Calculated properties

- RbLiOsCl6 (space group P312): r²SCAN+rVV10 E<sub>form</sub> -1.36 eV/atom
- SrMg<sub>4</sub>Ag<sub>5</sub> (space group P4/mmm): r²SCAN E<sub>form</sub> -0.17 eV/atom